A (110)-oriented surface of L12 Ni3Pd was studied in r2SCAN meta-GGA, where its work function φ equals 4.54 eV.